Calculated properties

Within DFT-HSE06, Sc on Al's site next to Y on Al's site in wurtzite AlN (P63mc) (charge -1, spin 1/2, about C1 symmetry, nucleus: Al with 4 N at 1.87 to 1.90 Å, 5.31 Å from the atom with the most spin) (remark: the isotropic part lacks core polarization) is found to have a ²⁷Al principal hyperfine constant A$_{ii}$ (smallest in magnitude) of 23.1 MHz, an intermediate-magnitude principal value of the ²⁷Al hyperfine tensor of 23.1 MHz and a largest-magnitude principal value of the ²⁷Al hyperfine tensor of 26.4 MHz.
Ir on Al's site in α-Al2O3 (R-3c) (charge -3, spin 1/2, about C1 symmetry, nucleus: Al with 3 O at 1.79 to 1.81 Å, 2.34 Å from the atom with the most spin) was studied in DFT-HSE06 (remark: this charge is never the stable one; the isotropic part lacks core polarization), where its ²⁷Al principal hyperfine constant A$_{ii}$ (smallest in magnitude) equals -11.3 MHz, its intermediate-magnitude principal value of the ²⁷Al hyperfine tensor equals -12.5 MHz and its largest-magnitude principal value of the ²⁷Al hyperfine tensor equals -13.0 MHz.